Computed values

Crystal	Space group	Case	Theory	Remark	Result
monoclinic gallium oxide	-	pair made of a calcium-on-gallium substitution and a chlorine-on-oxygen substitution (CaGa–ClO), charge-state-specific ground-state geometry	DD-r2SCAN	not checked against measurements	lowest principal elastic dipole moment at charge 0 (positive sign: defect expands the lattice) 23.6 eV; intermediate eigenvalue of the elastic dipole tensor in charge state 0 (positive for lattice expansion) 27.0 eV; largest principal value of the elastic dipole tensor in charge state 0 (positive for lattice expansion) 30.4 eV
germanium (Ge)	-	pair made of gallium on a lattice site and nitrogen on a lattice site (GaGe–NGe), charge-state-specific ground-state geometry	HSE	-	lowest principal value of the elastic dipole tensor for q = -2, EF = E_VBM (positive = expansive) -14.4 eV; intermediate principal component of the defect elastic dipole in charge state -2, Fermi energy at the valence-band maximum, positive for a defect that expands the host -14.2 eV; most positive principal value of the elastic dipole tensor for charge state -2, Fermi level pinned at the VBM (positive for an expansive defect) 5.0 eV
hafnon (hafnium silicate)	-	pair made of an aluminum-on-silicon substitution and a phosphorus-on-silicon substitution (AlSi–PSi), charge-state-specific ground-state geometry	HSEsol	not checked against measurements	lowest principal elastic dipole moment at charge 0 (positive sign: defect expands the lattice) 3.4 eV; intermediate eigenvalue of the elastic dipole tensor in charge state 0 (positive for lattice expansion) 3.5 eV; largest principal value of the elastic dipole tensor in charge state 0 (positive for lattice expansion) 6.1 eV
4H-silicon carbide	-	pair made of a beryllium-on-silicon substitution and a titanium-on-silicon substitution (BeSi–TiSi), charge-state-specific ground-state geometry	DD-r2SCAN	the spin is unsure; not checked against measurements	lowest principal elastic dipole moment at charge 0 (positive sign: defect expands the lattice) 2.3 eV; intermediate eigenvalue of the elastic dipole tensor in charge state 0 (positive for lattice expansion) 7.1 eV; largest principal value of the elastic dipole tensor in charge state 0 (positive for lattice expansion) 10.3 eV
rhombohedral lanthanum aluminate	-	pair made of a nitrogen-on-oxygen substitution and an oxygen vacancy (NO–VO), charge-state-specific ground-state geometry	r²SCAN	rough, as the host's stress is far from linear; not checked against measurements	lowest principal value of the elastic dipole tensor for q = -1, EF = E_VBM (positive = expansive) -3.8 eV; intermediate principal component of the defect elastic dipole in charge state -1, Fermi energy at the valence-band maximum, positive for a defect that expands the host 4.1 eV; most positive principal value of the elastic dipole tensor for charge state -1, Fermi level pinned at the VBM (positive for an expansive defect) 5.0 eV
CuAu-I ordered InGaAs2	-	bromine in an interstitial position (Br_i), chemically ordered alloy, most stable configuration on the diffusion path	r²SCAN	not checked against measurements	lowest principal value of the elastic dipole tensor for q = -1, EF = E_VBM (positive = expansive) -0.1 eV; intermediate principal component of the defect elastic dipole in charge state -1, Fermi energy at the valence-band maximum, positive for a defect that expands the host 9.0 eV; most positive principal value of the elastic dipole tensor for charge state -1, Fermi level pinned at the VBM (positive for an expansive defect) 23.3 eV
gallium phosphide (GaP)	-	silicon-on-phosphorus substitution (SiP), charge-state-specific ground-state geometry	HSE	not checked against measurements	lowest principal elastic dipole moment at charge 0 (positive sign: defect expands the lattice) -1.3 eV; intermediate eigenvalue of the elastic dipole tensor in charge state 0 (positive for lattice expansion) 4.4 eV; largest principal value of the elastic dipole tensor in charge state 0 (positive for lattice expansion) 4.4 eV
zinc selenide (ZnSe)	-	pair made of a nitrogen-on-selenium substitution and a selenium vacancy (NSe–VSe), charge-state-specific ground-state geometry	DD-r2SCAN	not checked against measurements	lowest principal value of the elastic dipole tensor for q = -1, EF = E_VBM (positive = expansive) -25.4 eV; intermediate principal component of the defect elastic dipole in charge state -1, Fermi energy at the valence-band maximum, positive for a defect that expands the host -25.0 eV; most positive principal value of the elastic dipole tensor for charge state -1, Fermi level pinned at the VBM (positive for an expansive defect) -15.4 eV
HZO (HfZrO4)	Pc, no. 7	pair made of a carbon-on-oxygen substitution and a tungsten-on-hafnium substitution (CO–WHf), chemically ordered alloy, most stable configuration at every charge state	DD-r2SCAN	not checked against measurements	lowest principal value of the elastic dipole tensor for q = -2, EF = E_VBM (positive = expansive) 3.9 eV; intermediate principal component of the defect elastic dipole in charge state -2, Fermi energy at the valence-band maximum, positive for a defect that expands the host 11.2 eV; most positive principal value of the elastic dipole tensor for charge state -2, Fermi level pinned at the VBM (positive for an expansive defect) 17.6 eV
gallium nitride (GaN)	-	pair made of a boron-on-gallium substitution and a scandium-on-gallium substitution (BGa–ScGa), charge-state-specific ground-state geometry	r²SCAN	not checked against measurements	lowest principal elastic dipole moment at charge 0 (positive sign: defect expands the lattice) -10.9 eV; intermediate eigenvalue of the elastic dipole tensor in charge state 0 (positive for lattice expansion) -9.3 eV; largest principal value of the elastic dipole tensor in charge state 0 (positive for lattice expansion) -7.6 eV
zirconium silicate (ZrSiO4)	I41/amd, no. 141	gold in an interstitial position (Au_i), at the lowest point of the migration energy curve	r²SCAN	not checked against measurements	lowest principal value of the elastic dipole tensor for q = +1, EF = E_VBM (positive = expansive) 12.4 eV; intermediate principal component of the defect elastic dipole in charge state +1, Fermi energy at the valence-band maximum, positive for a defect that expands the host 20.4 eV; most positive principal value of the elastic dipole tensor for charge state +1, Fermi level pinned at the VBM (positive for an expansive defect) 24.5 eV
cubic calcium fluoride	-	nickel in an interstitial position (Ni_i), at the lowest point of the migration energy curve	HSE	a rival form or path lies close; the supercell may bias an open shell's anisotropy; not checked against measurements	lowest principal value of the elastic dipole tensor for q = +2, EF = E_VBM (positive = expansive) 8.1 eV; intermediate principal component of the defect elastic dipole in charge state +2, Fermi energy at the valence-band maximum, positive for a defect that expands the host 8.1 eV; most positive principal value of the elastic dipole tensor for charge state +2, Fermi level pinned at the VBM (positive for an expansive defect) 16.5 eV
aluminum nitride (AlN)	-	pair made of a beryllium-on-aluminum substitution and a nitrogen vacancy (BeAl–VN), charge-state-specific ground-state geometry	HSE	not checked against measurements	lowest principal elastic dipole moment at charge 0 (positive sign: defect expands the lattice) -9.2 eV; intermediate eigenvalue of the elastic dipole tensor in charge state 0 (positive for lattice expansion) -9.1 eV; largest principal value of the elastic dipole tensor in charge state 0 (positive for lattice expansion) -0.9 eV
zinc-blende AlAs	F-43m	Be on Al's site next to Be on Al's site, in its lowest form at each charge	DD-r2SCAN	not checked against measurements	lowest principal elastic dipole moment at charge 0 (positive sign: defect expands the lattice) -14.0 eV; intermediate eigenvalue of the elastic dipole tensor in charge state 0 (positive for lattice expansion) -4.3 eV; largest principal value of the elastic dipole tensor in charge state 0 (positive for lattice expansion) 0.2 eV
α-Al2O3	R-3c	N on O's site next to Zr on Al's site, in its lowest form at each charge	HSE	the supercell may bias an open shell's anisotropy; not checked against measurements	lowest principal value of the elastic dipole tensor for q = +1, EF = E_VBM (positive = expansive) 16.3 eV; intermediate principal component of the defect elastic dipole in charge state +1, Fermi energy at the valence-band maximum, positive for a defect that expands the host 19.8 eV; most positive principal value of the elastic dipole tensor for charge state +1, Fermi level pinned at the VBM (positive for an expansive defect) 23.8 eV
cubic Sc2O3	Ia-3	F on O's site next to F on O's site, in its lowest form at each charge	r²SCAN	the pair may not be bound; not checked against measurements	lowest principal value of the elastic dipole tensor for q = +2, EF = E_VBM (positive = expansive) 1.9 eV; intermediate principal component of the defect elastic dipole in charge state +2, Fermi energy at the valence-band maximum, positive for a defect that expands the host 4.1 eV; most positive principal value of the elastic dipole tensor for charge state +2, Fermi level pinned at the VBM (positive for an expansive defect) 4.5 eV
rutile tin dioxide	P42/mnm, no. 136	pair made of an aluminum-on-tin substitution and an aluminum-on-tin substitution (AlSn–AlSn), charge-state-specific ground-state geometry	HSEsol	the pair may not be bound; not checked against measurements	lowest principal value of the elastic dipole tensor for q = -2, EF = E_VBM (positive = expansive) -27.1 eV; intermediate principal component of the defect elastic dipole in charge state -2, Fermi energy at the valence-band maximum, positive for a defect that expands the host -17.5 eV; most positive principal value of the elastic dipole tensor for charge state -2, Fermi level pinned at the VBM (positive for an expansive defect) -16.5 eV
HfO2	Pca21	C on O's site next to N on O's site, in its lowest form at each charge	HSE	not checked against measurements	lowest principal value of the elastic dipole tensor for q = +1, EF = E_VBM (positive = expansive) -7.2 eV; intermediate principal component of the defect elastic dipole in charge state +1, Fermi energy at the valence-band maximum, positive for a defect that expands the host 9.6 eV; most positive principal value of the elastic dipole tensor for charge state +1, Fermi level pinned at the VBM (positive for an expansive defect) 19.3 eV
low quartz (silica)	-	pair made of a magnesium-on-silicon substitution and lithium in an interstitial position (Mg_Si–Li_i), charge-state-specific ground-state geometry	DD-r2SCAN	not checked against measurements	lowest principal value of the elastic dipole tensor for q = -1, EF = E_VBM (positive = expansive) 2.1 eV; intermediate principal component of the defect elastic dipole in charge state -1, Fermi energy at the valence-band maximum, positive for a defect that expands the host 2.1 eV; most positive principal value of the elastic dipole tensor for charge state -1, Fermi level pinned at the VBM (positive for an expansive defect) 11.2 eV
C	Fd-3m	Mo on C's site, in its lowest form at each charge	HSE	-	lowest principal value of the elastic dipole tensor for q = +1, EF = E_VBM (positive = expansive) 36.1 eV; intermediate principal component of the defect elastic dipole in charge state +1, Fermi energy at the valence-band maximum, positive for a defect that expands the host 36.1 eV; most positive principal value of the elastic dipole tensor for charge state +1, Fermi level pinned at the VBM (positive for an expansive defect) 50.3 eV
zinc-blende InP	F-43m	Nb on In's site, in its lowest form at each charge	r²SCAN	-	lowest principal value of the elastic dipole tensor for q = +1, EF = E_VBM (positive = expansive) -1.3 eV; intermediate principal component of the defect elastic dipole in charge state +1, Fermi energy at the valence-band maximum, positive for a defect that expands the host -1.3 eV; most positive principal value of the elastic dipole tensor for charge state +1, Fermi level pinned at the VBM (positive for an expansive defect) -0.5 eV
magnesium oxide (MgO)	-	pair made of a nitrogen-on-oxygen substitution and a nitrogen-on-oxygen substitution (NO–NO), charge-state-specific ground-state geometry	r²SCAN	the supercell may bias an open shell's anisotropy; not checked against measurements	lowest principal value of the elastic dipole tensor for q = +3, EF = E_VBM (positive = expansive) 20.8 eV; intermediate principal component of the defect elastic dipole in charge state +3, Fermi energy at the valence-band maximum, positive for a defect that expands the host 21.0 eV; most positive principal value of the elastic dipole tensor for charge state +3, Fermi level pinned at the VBM (positive for an expansive defect) 27.8 eV
silicon (Si)	-	pair made of gold on a lattice site and nitrogen on a lattice site (AuSi–NSi), charge-state-specific ground-state geometry	HSE	the spin is unsure	lowest principal elastic dipole moment at charge 0 (positive sign: defect expands the lattice) -15.7 eV; intermediate eigenvalue of the elastic dipole tensor in charge state 0 (positive for lattice expansion) -15.7 eV; largest principal value of the elastic dipole tensor in charge state 0 (positive for lattice expansion) -1.6 eV
disilicon dinitride oxide (Si2N2O)	Cmc21, no. 36	pair made of an aluminum-on-silicon substitution and nitrogen on the oxygen site (AlSi–NO), charge-state-specific ground-state geometry	r²SCAN	the pair may not be bound; the supercell may bias an open shell's anisotropy; not checked against measurements	lowest principal value of the elastic dipole tensor for q = -1, EF = E_VBM (positive = expansive) 7.9 eV; intermediate principal component of the defect elastic dipole in charge state -1, Fermi energy at the valence-band maximum, positive for a defect that expands the host 10.1 eV; most positive principal value of the elastic dipole tensor for charge state -1, Fermi level pinned at the VBM (positive for an expansive defect) 13.1 eV
tantalum (Ta)	Im-3m, no. 229	rhenium–vacancy pair (ReTa–VTa), at the lowest point of the migration energy curve	r²SCAN	the same calculation in PBEsol missed its lab check	lowest principal elastic dipole moment (positive sign: defect expands the lattice) -15.9 eV; middle principal value of the elastic dipole tensor Pij (positive = expands the crystal) -14.9 eV; largest eigenvalue of the defect force-dipole tensor (positive when the defect expands the lattice) -14.9 eV
cubic yttrium oxide	-	pair made of a hafnium-on-yttrium substitution and a silicon-on-yttrium substitution (HfY–SiY), charge-state-specific ground-state geometry	r²SCAN	the supercell may bias an open shell's anisotropy; not checked against measurements	lowest principal value of the elastic dipole tensor for q = -1, EF = E_VBM (positive = expansive) -10.1 eV; intermediate principal component of the defect elastic dipole in charge state -1, Fermi energy at the valence-band maximum, positive for a defect that expands the host 2.2 eV; most positive principal value of the elastic dipole tensor for charge state -1, Fermi level pinned at the VBM (positive for an expansive defect) 3.7 eV
bixbyite In2O3	Ia-3	Mo on In's site next to interstitial O, in its lowest form at each charge	DD-r2SCAN	the supercell may bias an open shell's anisotropy; not checked against measurements	lowest principal elastic dipole moment at charge 0 (positive sign: defect expands the lattice) -2.0 eV; intermediate eigenvalue of the elastic dipole tensor in charge state 0 (positive for lattice expansion) 2.7 eV; largest principal value of the elastic dipole tensor in charge state 0 (positive for lattice expansion) 5.2 eV
gallium arsenide (GaAs)	-	pair made of a silicon-on-arsenic substitution and an arsenic vacancy (SiAs–VAs), charge-state-specific ground-state geometry	HSE	the pair may not be bound	lowest principal value of the elastic dipole tensor for q = -2, EF = E_VBM (positive = expansive) -17.6 eV; intermediate principal component of the defect elastic dipole in charge state -2, Fermi energy at the valence-band maximum, positive for a defect that expands the host -16.2 eV; most positive principal value of the elastic dipole tensor for charge state -2, Fermi level pinned at the VBM (positive for an expansive defect) -1.7 eV